Simulation summary

We ran DFT-r2SCAN on TlTa(PO₄)₂ (space group P3̄m1) and found that its number of electrons in occupied 3p states per P atom is 1.0, its band center ε_3p − E_VBM of occupied P states is -5.24 eV, its number of electrons in occupied 2p states per O atom is 5.0 and its band center ε_2p − E_VBM of occupied O states is -3.03 eV.
When Sn(SeO₃)₂ (space group Pa3̄) is calculated with DFT-r2SCAN, the CBM effective mass is 0.44 m_0.
When Zr₂CrZn (space group P4/mmm) is calculated with DFT-r2SCAN, the plasma energy is 3.37 eV, the square root of the mean-square Fermi velocity is 3.59 ×10⁵ m/s, the product of resistivity and mean free path is 16.7 ×10⁻¹⁶ Ω m², the plasma frequency along the direction where it is lowest is 2.49 eV, the highest plasma frequency ω_p in any direction is 3.73 eV and the ρλ product along the best axis is 13.8 ×10⁻¹⁶ Ω m².
We ran DFT-r2SCAN on Sr₃In₂Sn (space group Cmmm) and found that its interband contribution to ε_2 at 3 eV is 6.7 and its interband contribution to ε_2 at 5 eV is 4.1.
We ran DFT-r2SCAN on Cu₄Hf₇S₁₆ (space group R3m) and found that its ab-plane hole mass is 1.1 m_0 and its hole effective mass along the c axis is 1.4 m_0.
When ScRuPtAl (space group F4̄3m) is calculated with DFT-r2SCAN, the cell volume per atom is 15.1 Å^3/atom.
We ran DFT-HSE06 on Tl2NiPdCl6 (space group Fm-3m) and found that its largest magnitude of the magnetisation integrated over one Ni-centred atomic sphere is 1.58 μB and its largest magnitude of the magnetisation integrated over one Pd-centred atomic sphere is 1.22 μB.
When Ca3BiP (space group C2/c) is calculated with r2SCAN+rVV10, the effective electron mass in the b direction is 0.15 m_0, the m_e* (2° from [101]) is 0.20 m_0 and the electron effective mass along [101̄] is 0.40 m_0.
When LaCo₂Ga₂B (space group P4/mmm) is calculated with DFT-r2SCAN, the enthalpy of formation is -0.42 eV/atom.
We ran DFT-r2SCAN on Sr₂MgZn₃Ge₄ (space group P4̄m2) and found that its optical absorption per unit volume of a small spherical particle in water between 400 and 700 nm is 11 μm²/μm³ and its optical absorption per unit volume of a small spherical particle in water between 700 and 1350 nm is 7.8 μm²/μm³.
We ran r2SCAN+rVV10 on C₃H₇N₃O₃S (space group P2₁/c) and found that its nearest-neighbour bond length d(H–N) is 1.04 angstrom, its nearest-neighbour bond length d(C–H) is 1.08 angstrom, its nearest-neighbour bond length d(C–N) is 1.31 angstrom and its nearest-neighbour bond length d(O–S) is 1.46 angstrom.
When Y₄C₂BiS (space group P6̄m2) is calculated with DFT-r2SCAN, the L* (CIELAB colour) is 70, the a* coordinate in CIELAB color space is -2, the CIE 1976 b* coordinate is 4 and the C*_ab is 4.
When TbAg(C₂O₄)(SO₄)·H₂O (space group C2/m) is calculated with DFT-HSE06 (remark: 4f levels left out), the calculated direct band gap is 4.67 eV.
When Y2BiTe (space group R-3m) is calculated with r2SCAN+rVV10, the D(E_F) with spin-orbit interaction is 0.41 per eV per atom.
We ran DFT-r2SCAN on MnRh₄Al₅ (space group P4/mmm) and found that its magnetization is 0.25 T and its degree of spin polarisation at the Fermi energy is 20 %.
We ran r2SCAN+rVV10 on Sc₄PBr₆ (space group Pbam) and found that its principal EFG component V_zz at the P site is -0.58 ×10²¹ V/m² and its P-site field-gradient asymmetry parameter is 0.01.